Calculated properties

[PBEsol] Si (silicon), (001)-oriented film, around 10 Å in thickness: cell length a = 4.766 angstrom, mean nearest-neighbour distance = 2.421 angstrom, distance between the outermost atomic planes = 8.766 angstrom